According to r2SCAN, W on Ga's site with added F near the interface of amorphous Al2O3 on amorphous InGaZnO4 (6.7 Å into the amorphous InGaZnO4 from interface 1) (remark: one site in one model; includes a wider rearrangement of the stack; not checked against measurements) has a passivation reaction energy referenced to F₂ molecules, with the Fermi level at mid-gap of amorphous InGaZnO₄ (negative = exothermic) of -2.59 eV and an energy of reaction for passivation from HF with 1/2 H₂ given off, Fermi energy at midgap of amorphous InGaZnO₄ (negative = exothermic) of 0.23 eV. According to HISS, an O vacancy with added F near the interface of amorphous Al2O3 on bixbyite In2O3(001) (4.7 Å into the bixbyite In2O3 from interface 1) (remark: one site in one model; not checked against measurements) has a ΔE_pass (vs. molecular F₂, EF at bixbyite In₂O₃ midgap, negative if exothermic) of -3.90 eV and a passivation reaction energy (negative if exothermic) from HF, releasing 1/2 H2 (Fermi level at mid-gap of bixbyite In2O3) of -0.86 eV. At the r2SCAN level, oxygen-vacancy–fluorine complex near the amorphous SiO₂/amorphous InGaZnO₄ interface (model no. 2) (1.3 Å into the amorphous InGaZnO4 from interface 2) (remark: one site in one model; a lower structure may be missing; not checked against measurements) shows a passivation reaction energy referenced to F₂ molecules, with the Fermi level at mid-gap of amorphous InGaZnO₄ (negative = exothermic) of -3.71 eV and an energy of reaction for passivation from HF with 1/2 H₂ given off, Fermi energy at midgap of amorphous InGaZnO₄ (negative = exothermic) of -0.89 eV. At the HSE06 level, a dangling bond on nitrogen bridging two silicon atoms, with fluorine introduced, near the interface of a Si₄O₅N₂ film on (001)-oriented Si (3.7 Å into the amorphous Si4O5N2 from interface 2) (remark: one site in one model; the site was built around H, so may be tight; a lower structure may be missing; not checked against measurements) shows an energy of passivation with F₂ molecules as the source or sink of atoms (EF midway between the Si VBM and CBM, negative if exothermic) of -1.44 eV and a ΔE_rxn for passivation (HF in, 1/2 H₂ out, EF at Si midgap, neg. = exothermic) of 1.47 eV. At the HISS level, a Si dangling bond (backed by two Si and one O) with added F near the interface of SiO2 on Si(001) (model 3) (0.8 Å into the Si from interface 2) (remark: one site in one model; the site was built around H, so may be tight; a lower structure may be missing; not checked against measurements) shows an energy of passivation with F₂ molecules as the source or sink of atoms (EF midway between the Si VBM and CBM, negative if exothermic) of -5.09 eV and a ΔE_rxn for passivation (HF in, 1/2 H₂ out, EF at Si midgap, neg. = exothermic) of -2.05 eV. According to HSE06, O vacancy decorated with 2 F atoms near the amorphous Al₂O₃/amorphous InGaZn₄O₇ interface (2.2 Å into the amorphous InGaZn4O7 from interface 1) (remark: one site in one model; a lower structure may be missing; not checked against measurements) has a passivation reaction energy referenced to F₂ molecules, with the Fermi level at mid-gap of amorphous InGaZn₄O₇ (negative = exothermic) of -6.09 eV and an E_pass for passivation with 2 HF molecules and H₂ evolution, negative if exothermic, EF = midgap of amorphous InGaZn₄O₇ of -0.28 eV.